DFT results

With DFT-r2SCAN, we obtain for the (101) surface of SrCo2P2 (I4/mmm) (10.6 Å film) a density of states within about 0.2 eV of the Fermi level of 0.543 states/eV per atom, a spin polarisation near the Fermi level of -13.21 % and a largest spin moment on one atom of 0.229 μB. With DFT-r2SCAN, we obtain for the (0 0 1) surface plane of NiFe (Pmma) (4.3 Å thick film) a magnetic moment of 1.91 μB/atom.